Computed values

We ran transition-state theory on r2SCAN+rVV10 (no better than guessing on published processes) on the initial uptake of tricarbonyl(2,3-dimethylbutadiene)ruthenium with no inhibitor on clean Ru(0001) against amorphous Al2O3 bearing 7.2 F/nm² (precursor at 10 Pa) (remark: this method missed its lab check on sticking probabilities; first steps on ideal surfaces, not a film's selectivity; one patch of a glass that a learned potential made; the slab has a lower form; this approach missed its lab check on selectivity; uptake on Ru(0001) may be too high) and found that its lg of the Ru(0001)/fluorinated Al2O3 uptake rate ratio at 150 °C is 9.4, its lg of the Ru(0001)/fluorinated Al2O3 uptake rate ratio at 250 °C is 8.6 and its lg of the Ru(0001)/fluorinated Al2O3 uptake rate ratio at 350 °C is 8.0.